Calculated properties

Calculations on a Ga atom (neighbours O at 1.80, 1.82, 1.86 and 1.89 Å; nearest metal Zn at 2.90 Å; 3.65 Å from the defect) at interstitial H (charge +1; as a hydroxyl; nearest metals Ga at 2.6 Å, In at 2.7 Å, In at 2.7 Å, Ga at 3.0 Å and Zn at 3.4 Å) in InGaZnO4 with an amorphous structure with HSE06 ΔSCF on r²SCAN geometries (remark: not checked against measurements; a learned potential made the glass; includes a lasting rearrangement of the glass; without the cell's charged background, about 0.2 eV higher per unit of positive charge) yield a core-level Ga 2p binding-energy shift (relative to its element's mean in the defect-free film) of -0.08 eV. With LAK ΔSCF on r²SCAN geometries, we obtain for the metal atom (of those within 4 Å) whose 1s level changes most at interstitial H (charge +1) in amorphous InGaZnO_x (In/Ga/Zn molar ratio 2/3/1) (remark: not checked against measurements; a learned potential made the glass; without the cell's charged background, about 0.2 eV higher per unit of positive charge; some sites include a lasting rearrangement of the glass) a core-level Ga 2p binding-energy shift (relative to its element's mean in the defect-free film, mean over 20 sites where that is Ga) of 0.23 eV, a core-level Ga 2p binding-energy shift (relative to its element's mean in the defect-free film, lowest of 20 sites where that is Ga) of -0.18 eV, a core-level Ga 2p binding-energy shift (relative to its element's mean in the defect-free film, highest of 20 sites where that is Ga) of 0.66 eV, a core-level Ga 2p binding-energy shift (relative to its element's mean in the defect-free film, mean over the 16 sites where it's bonded to 4 O) of 0.27 eV and a core-level Ga 2p binding-energy shift (relative to its element's mean in the defect-free film, mean over the 3 sites where it's bonded to 5 O) of -0.02 eV. With HSE06 ΔSCF on r²SCAN geometries, we obtain for a Ga atom (neighbours O at 1.92, 2.00, 2.02 and 2.04 Å; H at 1.60 Å; nearest metal Ga at 2.91 Å; 1.6 Å from the defect) at an O vacancy holding one H (charge +1; as H on metal; the missing O was bonded to 1 In and 2 Ga; nearest metals Ga at 2.1 Å, In at 2.5 Å, Ga at 2.6 Å, Ga at 3.2 Å and Ga at 3.4 Å) in amorphous InGaZnO_x (In/Ga/Zn molar ratio 1/4/1) (remark: not checked against measurements; a learned potential made the glass; without the cell's charged background, about 0.2 eV higher per unit of positive charge) a core-level Ga 2p binding-energy shift (relative to its element's mean in the defect-free film) of -0.11 eV. With HSE06 ΔSCF on r²SCAN geometries, we obtain for a Ga atom (neighbours O at 1.86, 1.89, 1.89 and 1.93 Å; H at 1.82 Å; nearest metal Zn at 2.87 Å; 1.82 Å from the defect) at an O vacancy with two H 3.6 and 3.9 Å away (charge +2; as one H on metal and a hydroxyl; the missing O was bonded to 1 In and 3 Zn; the metals nearest to the vacant site are Zn at 1.7 Å, Zn at 2.2 Å, Zn at 2.2 Å, In at 2.5 Å and Zn at 3.0 Å) in amorphous InGaZnO_x (In/Ga/Zn molar ratio 2/1/3) (remark: not checked against measurements; a learned potential made the glass; without the cell's charged background, about 0.2 eV higher per unit of positive charge) a core-level Ga 2p binding-energy shift (relative to its element's mean in the defect-free film) of -0.05 eV. Calculations on a Ga atom (bonded to 4 O at 1.85 to 1.97 Å; 3.0 Å from the defect's centre; 0.1 Å into the amorphous Al2O3 from the interface) at an O vacancy (charge +2; 1.9 Å into the amorphous Al2O3 from the interface) in a stack of amorphous InGa3Zn2O8 capped with amorphous Al2O3 with PBEsol ΔSCF on HSE06 geometries (remark: atoms' shifts narrowly missed their lab check; one small model of the interface) yield a core-level Ga 2p binding-energy shift (relative to the same atom without the defect) of 0.77 eV, an initial-state part of the Ga 2p shift (relative to the same atom without the defect) of 0.84 eV and a final-state (screening) part of the Ga 2p shift (relative to the same atom without the defect) of -0.07 eV. With r²SCAN ΔSCF, we obtain for a Ga atom (with a share of the trapped electrons; neighbours O at 1.85, 1.90 and 1.95 Å; nearest metal Ga at 2.39 Å; 1.49 Å from the defect) at an O vacancy (charge 0; the missing O was bonded to 3 Ga; nearest metals Ga at 1.5 Å, Ga at 1.6 Å, Ga at 2.8 Å, Ga at 3.1 Å and Ga at 3.7 Å) in amorphous GaZnO_x (Ga/Zn = 5/1) (remark: not checked against measurements; a learned potential made the glass) a core-level Ga 2p binding-energy shift (relative to its element's mean in the defect-free film) of -0.21 eV. With r²SCAN ΔSCF on HSE06 geometries, we obtain for a Ga atom (bonded to 2 N at 1.95 to 1.98 Å and 1 Si at 2.44 Å; 2.3 Å from the defect's centre; 0.3 Å into the GaN from the interface at the Ga face (0001) of GaN) at an N vacancy (charge +1; 1.3 Å into the GaN from the interface at the Ga face (0001) of GaN) in a stack of SiO2 on the polar faces of GaN (remark: atoms' shifts narrowly missed their lab check; one small model of the interface; atoms move off their sites) a core-level Ga 2p binding-energy shift (relative to the mean line inside the GaN without the defect) of 0.79 eV. With r²SCAN ΔSCF on HSE06 geometries, we obtain for a Ga atom (bonded to 3 As at 2.45 to 2.57 Å and 1 S at 2.52 Å; bonded to the added S; 2.6 Å into the In0.5Ga0.5As from the interface) at an As dangling bond (backed by one As, one Ga and one In) with S in place of the As (charge 0; 1.3 Å into the In0.5Ga0.5As from the interface) in a stack of Al2O3 film on the As-terminated In0.5Ga0.5As(001) substrate (remark: atoms' shifts narrowly missed their lab check; one small model of the interface; the alloy is an ordered stand-in) a core-level Ga 2p binding-energy shift (relative to the same atom without the defect) of 0.11 eV. Calculations on a Ga atom (neighbours O at 1.82, 1.84, 1.90 and 1.94 Å; nearest metal Zn at 2.84 Å; 3.3 Å from the defect) at interstitial H (charge +1; as a hydroxyl; nearest metals Ga at 2.3 Å, Ga at 2.6 Å, Ga at 2.7 Å, Ga at 3.1 Å and Ga at 3.3 Å) in amorphous GaZnO_x (Ga/Zn = 2/1) with r²SCAN ΔSCF (remark: not checked against measurements; a learned potential made the glass; includes a lasting rearrangement of the glass; without the cell's charged background, about 0.2 eV higher per unit of positive charge) yield a core-level Ga 2p binding-energy shift (relative to its element's mean in the defect-free film) of 0.26 eV. Calculations on a Ga atom (with a share of the trapped electrons; neighbours O at 1.89, 1.93 and 1.96 Å; nearest metal Ga at 2.52 Å; 1.64 Å from the defect) at an O vacancy with one H 2.8 Å away (charge -1; as H on metal; the missing O was bonded to 3 Ga; the metals nearest to the vacant site are Ga at 1.5 Å, Ga at 1.6 Å, Ga at 2.5 Å, Zn at 3.3 Å and Zn at 3.7 Å) in amorphous GaZnO_x (Ga/Zn = 1/2) with HSE06 ΔSCF on r²SCAN geometries (remark: not checked against measurements; a learned potential made the glass; metals trap two of the electrons, and in HSE06 such forms are almost never as stable as charge +1; without the cell's charged background, about 0.2 eV higher per unit of positive charge) yield a core-level Ga 2p binding-energy shift (relative to its element's mean in the defect-free film) of -0.15 eV. With PBEsol ΔSCF on HSE06 geometries, we obtain for a Ga atom (bonded to 3 N at 1.88 Å and 1 H at 1.95 Å; bonded to the added H; 4.3 Å into the GaN from the interface at the Ga face (0001) of GaN) at interstitial H (charge +1; 2.4 Å into the GaN from the interface at the Ga face (0001) of GaN) in a stack of pseudomorphic Al0.25Ga0.75N on GaN(0001) (remark: atoms' shifts narrowly missed their lab check; one small model of the interface; the alloy is an ordered stand-in) a core-level Ga 2p binding-energy shift (relative to the same atom without the defect) of 1.04 eV, an initial-state part of the Ga 2p shift (relative to the same atom without the defect) of 1.19 eV and a final-state (screening) part of the Ga 2p shift (relative to the same atom without the defect) of -0.15 eV. With HSE06 ΔSCF on r²SCAN geometries, we obtain for a Ga atom (with a share of the trapped electrons; neighbours O at 1.92, 1.95 and 1.96 Å; H at 2.03 Å; nearest metal Ga at 2.38 Å; 1.36 Å from the defect) at an O vacancy holding one H (charge -1; as H on metal; the missing O was bonded to 3 Ga; nearest metals Ga at 1.4 Å, Ga at 1.9 Å, Ga at 2.0 Å, Ga at 3.2 Å and Ga at 3.5 Å) in amorphous InGaO_x (In/Ga = 1/5) (remark: not checked against measurements; a learned potential made the glass; metals trap two of the electrons, and in HSE06 such forms are almost never as stable as charge +1; without the cell's charged background, about 0.2 eV higher per unit of positive charge) a core-level Ga 2p binding-energy shift (relative to its element's mean in the defect-free film) of -0.30 eV. Calculations on a complex of hydrogen at an interstitial site and nitrogen substituting for phosphorus (H_{i}–N_{P}) in GaP (charge -1, atom: Ga with 1 H at 1.78 Å, 1 N at 2.08 Å and 3 P at 2.41 to 2.55 Å, 1.8 Å from the defect) with r²SCAN ΔSCF (remark: such values missed their lab check, which had only other elements; one k-point can split like atoms by about 0.3 eV) yield a core-level Ga 2p binding-energy shift (relative to the perfect crystal) of -0.41 eV, an initial-state part of the Ga 2p shift (relative to the perfect crystal) of -0.55 eV and a final-state (screening) part of the Ga 2p shift (relative to the perfect crystal) of 0.14 eV. With LAK ΔSCF on r²SCAN geometries, we obtain for a metal with a share of the trapped electrons at an O vacancy holding one H (charge -1; with two electrons trapped on metals) in amorphous InGaO_x (In/Ga = 2/1) (remark: not checked against measurements; a learned potential made the glass; without the cell's charged background, about 0.2 eV higher per unit of positive charge; most sites may ionize in a larger cell; some sites aren't minima in HSE06; some sites include a lasting rearrangement of the glass; most sites are probably less stable than at charge +1) a core-level Ga 2p binding-energy shift (relative to its element's mean in the defect-free film, mean over 16 sites where that is Ga) of -0.63 eV, a core-level Ga 2p binding-energy shift (relative to its element's mean in the defect-free film, lowest of 16 sites where that is Ga) of -1.01 eV, a core-level Ga 2p binding-energy shift (relative to its element's mean in the defect-free film, highest of 16 sites where that is Ga) of -0.38 eV, a core-level Ga 2p binding-energy shift (relative to its element's mean in the defect-free film, mean over the 11 sites where it's bonded to 3 O) of -0.61 eV, a core-level Ga 2p binding-energy shift (relative to its element's mean in the defect-free film, mean over the 4 sites where it's bonded to 4 O) of -0.65 eV and a core-level In 3d binding-energy shift (relative to its element's mean in the defect-free film, mean over 26 sites where that is In) of -0.42 eV. Calculations on a Ga atom (bonded to 3 N at 1.90 to 1.96 Å and 1 F at 1.99 Å; bonded to the added F; 0.9 Å into the Al0.25Ga0.75N from the interface at the metal face (0001) of Al0.25Ga0.75N) at a Ga dangling bond (backed by three N) with added F (charge 0; 0.2 Å into the Al0.25Ga0.75N from the interface at the metal face (0001) of Al0.25Ga0.75N) in a stack of SiO2 on polar-face Al0.25Ga0.75N with r²SCAN ΔSCF on HSE06 geometries (remark: atoms' shifts narrowly missed their lab check; one small model of the interface) yield a core-level Ga 2p binding-energy shift (relative to the mean line inside the Al0.25Ga0.75N without the defect) of 0.64 eV. With PBEsol ΔSCF on HSE06 geometries, we obtain for a Ga atom (bonded to 3 O at 1.85 to 1.92 Å and 1 In at 2.77 Å; 1.5 Å from the defect's centre; 6.8 Å into the amorphous InGaZnO4 from the interface) at an O vacancy (charge 0; 6.3 Å into the amorphous InGaZnO4 from the interface) in a stack of amorphous InGaZnO4 capped with amorphous HfO2 (remark: atoms' shifts narrowly missed their lab check; one small model of the interface; includes a wider rearrangement of the stack) a core-level Ga 2p binding-energy shift (relative to the same atom without the defect) of -0.29 eV, an initial-state part of the Ga 2p shift (relative to the same atom without the defect) of 0.32 eV and a final-state (screening) part of the Ga 2p shift (relative to the same atom without the defect) of -0.61 eV. Calculations on chromium substituting for gallium (Cr_{Ga}) in β-Ga2O3 (C2/m) (charge +3, on the Ga site with 4 O at 1.84 to 1.87 Å, atom: Ga with 6 O at 1.88 to 2.37 Å, 3.6 Å from the defect) with PBEsol ΔSCF on r²SCAN geometries (remark: such values missed their lab check, which had only other elements) yield a core-level Ga 2p binding-energy shift (relative to the same site in the perfect crystal) of 1.05 eV and a core-level Ga 2p binding-energy shift (relative to the mean over Ga's sites in the perfect crystal) of 0.99 eV. Calculations on a Ga atom (with a share of the trapped electrons; neighbours O at 1.85, 1.85 and 1.95 Å; nearest metal In at 2.71 Å; 2.54 Å from the defect) at an O vacancy holding one H (charge -1; as H on metal; the missing O was bonded to 1 In and 2 Ga; nearest metals Ga at 1.9 Å, In at 2.0 Å, Ga at 2.5 Å, Zn at 2.7 Å and In at 3.1 Å) in amorphous InGaZnO_x (In/Ga/Zn molar ratio 1/2/1) with LAK ΔSCF on r²SCAN geometries (remark: not checked against measurements; a learned potential made the glass; metals trap two of the electrons, and in HSE06 such forms are almost never as stable as charge +1; includes a lasting rearrangement of the glass; without the cell's charged background, about 0.2 eV higher per unit of positive charge) yield a core-level Ga 2p binding-energy shift (relative to its element's mean in the defect-free film) of -0.74 eV. Calculations on a Ga atom (neighbours O at 1.84, 1.97, 1.99 and 2.19 Å; H at 1.56 Å; nearest metal Ga at 3.07 Å; 1.56 Å from the defect) at an O vacancy with one H 2.9 Å away (charge -1; as H on metal; the missing O was bonded to 2 Ga and 1 Zn; the metals nearest to the vacant site are In at 2.1 Å, In at 2.1 Å, Zn at 2.2 Å, Zn at 3.3 Å and Ga at 3.4 Å) in amorphous InGaZnO_x (In/Ga/Zn molar ratio 2/1/2) with HSE06 ΔSCF on r²SCAN geometries (remark: not checked against measurements; a learned potential made the glass; it may ionize in a larger cell; metals trap two of the electrons, and in HSE06 such forms are almost never as stable as charge +1; includes a lasting rearrangement of the glass; without the cell's charged background, about 0.2 eV higher per unit of positive charge) yield a core-level Ga 2p binding-energy shift (relative to its element's mean in the defect-free film) of 0.00 eV. With r²SCAN ΔSCF, we obtain for a Ga atom (with a share of the trapped electrons; neighbours O at 1.86, 1.88 and 2.13 Å; nearest metal Ga at 2.58 Å; 1.56 Å from the defect) at an O vacancy holding one H (charge -1; as H on metal; the missing O was bonded to 1 In and 2 Ga; nearest metals Ga at 1.6 Å, Ga at 1.6 Å, In at 2.3 Å, In at 3.4 Å and Ga at 3.6 Å) in amorphous In-Ga oxide (In:Ga = 1:1) (remark: not checked against measurements; a learned potential made the glass; metals trap two of the electrons, and in HSE06 such forms are almost never as stable as charge +1; without the cell's charged background, about 0.2 eV higher per unit of positive charge) a core-level Ga 2p binding-energy shift (relative to its element's mean in the defect-free film) of -0.26 eV. Calculations on a complex of sulfur substituting for nitrogen and cadmium substituting for gallium (S_{N}–Cd_{Ga}) in GaN (charge 0, atom: Ga with 3 N at 1.91 to 1.92 Å and 1 S at 2.22 Å, 2.2 Å from the defect) with PBEsol ΔSCF on r²SCAN geometries (remark: such values missed their lab check, which had only other elements) yield a core-level Ga 2p binding-energy shift (relative to the perfect crystal) of 0.32 eV. Calculations on a Ga atom (bonded to 4 N at 1.84 to 2.03 Å; 1.8 Å from the defect's centre; 1.3 Å into the GaN from the interface at the N face (000-1) of GaN) at an N dangling bond (backed by three Ga) (charge -1; 0.8 Å into the GaN from the interface at the N face (000-1) of GaN) in a stack of Si3N4 on polar-face GaN with PBEsol ΔSCF on HSE06 geometries (remark: atoms' shifts narrowly missed their lab check; one small model of the interface) yield a core-level Ga 2p binding-energy shift (relative to the mean line inside the GaN without the defect) of -0.39 eV, an initial-state part of the Ga 2p shift (relative to the mean line inside the GaN without the defect) of -0.45 eV and a final-state (screening) part of the Ga 2p shift (relative to the mean line inside the GaN without the defect) of 0.06 eV. Calculations on a Ga atom (neighbours O at 1.82, 1.82 and 1.94 Å; H at 1.63 Å; nearest metal In at 3.10 Å; 1.63 Å from the defect) at an O vacancy holding one H (charge +1; as H on metal; the missing O was bonded to 1 In and 2 Ga; nearest metals Ga at 1.7 Å, Ga at 2.2 Å, In at 2.3 Å, In at 3.0 Å and Zn at 3.4 Å) in amorphous InGaZnO_x (In/Ga/Zn molar ratio 2/1/1) with HSE06 ΔSCF on r²SCAN geometries (remark: not checked against measurements; a learned potential made the glass; without the cell's charged background, about 0.2 eV higher per unit of positive charge) yield a core-level Ga 2p binding-energy shift (relative to its element's mean in the defect-free film) of -0.05 eV. With r²SCAN ΔSCF, we obtain for scandium substituting for gallium (Sc_{Ga}) in GaSb (charge 0, atom: Ga with 4 Sb at 2.64 to 2.66 Å, 4.4 Å from the defect) (remark: such values missed their lab check, which had only other elements; one k-point can split like atoms by about 0.3 eV) a core-level Ga 2p binding-energy shift (relative to the perfect crystal) of 0.00 eV, an initial-state part of the Ga 2p shift (relative to the perfect crystal) of 0.00 eV and a final-state (screening) part of the Ga 2p shift (relative to the perfect crystal) of 0.00 eV.